When RuCrB4 (Pmma, #51) is calculated with SCAN, the heat of formation is -0.29 eV per atom.
We ran DFT-r2SCAN on Cs11BaYZr5As12 (P1) and found that its heat of formation is -0.94 eV per atom.
When IrRu2ReSi6 (Pbcn, #60) is calculated with DFT-r2SCAN, the heat of formation is -0.50 eV per atom.
We ran DFT-PBEsol on Mo3Hf5O (P4/mmm, #123) and found that its heat of formation is -0.57 eV per atom.